Simulation summary

[r2SCAN] Nb2K3O6F (I4/mmm): shear elastic modulus = 49 GPa, elastic modulus (E) = 125 GPa
[r2SCAN] WNb12Ta3Cu16O48 (C2): shear elastic modulus = 28 GPa, elastic modulus (E) = 70 GPa
[r2SCAN] Ti5Se4 (I4/m): shear elastic modulus = 41 GPa, elastic modulus (E) = 100 GPa
[r2SCAN] AlLa3Se6 (Cmc21): shear elastic modulus = 21 GPa, elastic modulus (E) = 56 GPa
[r2SCAN] In3Si23 (Pm-3n): shear elastic modulus = 52 GPa, elastic modulus (E) = 130 GPa
[r2SCAN] Pd4Sr3H12 (P4/mmm): shear elastic modulus = 43 GPa, elastic modulus (E) = 109 GPa
[r2SCAN] ReHf2 (Cmcm): shear elastic modulus = 78 GPa, elastic modulus (E) = 200 GPa
[r2SCAN] SrK6Si4O12 (C2/m): shear elastic modulus = 22 GPa, elastic modulus (E) = 56 GPa
[r2SCAN] Pt4Ir2TiHf (I4/mmm): shear elastic modulus = 141 GPa, elastic modulus (E) = 362 GPa
[r2SCAN] Zr8O15 (Pmm2): shear elastic modulus = 64 GPa, elastic modulus (E) = 171 GPa
[r2SCAN+rVV10] Rh4GaGeAs2 (Pm): shear elastic modulus = 78 GPa, elastic modulus (E) = 205 GPa
[r2SCAN] Sn3InZr2 (C2): shear elastic modulus = 53 GPa, elastic modulus (E) = 134 GPa
[r2SCAN] Mg4Sr9Sb9 (Pbam): shear elastic modulus = 21 GPa, elastic modulus (E) = 52 GPa
[r2SCAN] Ni17Ca2 (R-3m): shear elastic modulus = 84 GPa, elastic modulus (E) = 214 GPa
[r2SCAN] Fe3Pt (Pm-3n): shear elastic modulus = 90 GPa, elastic modulus (E) = 234 GPa
[r2SCAN+rVV10] BiNaTeS (F-43m): shear elastic modulus = 25 GPa, elastic modulus (E) = 61 GPa
[r2SCAN] Zn13K2Te14 (P-4m2): shear elastic modulus = 23 GPa, elastic modulus (E) = 57 GPa
[r2SCAN] MnCa3N3 (Cmcm): shear elastic modulus = 56 GPa, elastic modulus (E) = 141 GPa
[r2SCAN] AlScLa2O6 (P21/c): shear elastic modulus = 97 GPa, elastic modulus (E) = 246 GPa
[r2SCAN+U] garnet-type Al2Mn3Ge3O12: shear elastic modulus = 82 GPa, elastic modulus (E) = 209 GPa
[r2SCAN] Na7Be8MnSiO32As7 (C2): shear elastic modulus = 42 GPa, elastic modulus (E) = 106 GPa
[r2SCAN] TaPd6Cu2 (P-31m): shear elastic modulus = 54 GPa, elastic modulus (E) = 147 GPa
[r2SCAN+rVV10] Rb2HfSI4 (P4/mmm): shear elastic modulus = 10 GPa, elastic modulus (E) = 24 GPa
[r2SCAN+U] dicalcium ferrite (Pnma): shear elastic modulus = 60 GPa, elastic modulus (E) = 158 GPa